DFT results

Q: What does PBE give for Al2Ba3Si2(010) surface (#71) (7.7 Å film)?
A: The vacuum work function is 3.1 eV.

Q: What does LDA give for a (0001) surface slab of elemental antimony (Sb) (about 15 Å thick)?
A: The vacuum work function is 4.5 eV.

Q: What does r2SCAN give for Bi2Ca(001) surface (#63) (9.0 Å film)?
A: The vacuum work function is 3.7 eV.

Q: What does r²SCAN+rVV10 give for Ni2WTi(110) surface (#123) (5.6 Å film) (remark: doubtful)?
A: The vacuum work function is 4.2 eV.

Task: estimate the PBEsol result for the (11-20) surface plane of gallium mononitride (GaN) (#166) (7.9 Å film).
Answer: vacuum work function 4.6 eV
Measurements on GaN (P63mc) find a work function of 4.1 eV.

Task: estimate the rev-vdW-DF2 result for WNbSi4(100) surface (#12) (4.0 Å film).
Answer: vacuum work function 4.6 eV

Task: estimate the PBEsol result for the (101) surface of L10 TiGa (P4/mmm) (9.1 Å film).
Answer: vacuum work function 4.4 eV

Task: estimate the rev-vdW-DF2 result for a (010) surface slab of CuCoSi2 (about 11 Å thick (on the ordered crystal's own axes), with Au for the outermost Cu).
Answer: vacuum work function 4.5 eV

Task: estimate the PBEsol result for the (110) surface of WMoGeSi3 (P4mm) (6.8 Å film).
Answer: vacuum work function 4.4 eV

Q: What does r2SCAN give for half-Heusler SnAuSc(110) surface (#216) (11.5 Å film)?
A: The vacuum work function is 4.2 eV.

Task: estimate the AM05 result for In4CuAg(100) surface (#97) (6.8 Å film).
Answer: vacuum work function 3.9 eV

Task: estimate the PBE result for ordered Ta0.5Nb0.5As0.5P0.5(010) surface (#44) (6.9 Å film).
Answer: vacuum work function 4.7 eV

Q: What does PBEsol give for Ti3CN2(001) surface (#139) (12.7 Å film)?
A: The vacuum work function is 3.0 eV.

Q: What does PBEsol give for the (10-10) surface of MgScPtSi (P63mc) (3.7 Å film)?
A: The vacuum work function is 3.0 eV.

Q: What does PBEsol give for Ru3Cu(111) surface (#221) (8.6 Å film)?
A: The vacuum work function is 5.2 eV.

Task: estimate the PBEsol result for a (110) film of MgTaN2 (about 9 Å thick ({100} on the underlying cubic axes)) (remark: doubtful).
Answer: vacuum work function 2.8 eV